Simulation summary

ordered Ni₂Ge₀.₅Si₀.₅ (P2₁/m, monoclinic), slab: large by r2SCAN meta-GGA (remark: +0.50 eV on another face) → adsorption energy of H less that of Cl by r2SCAN 0.81 eV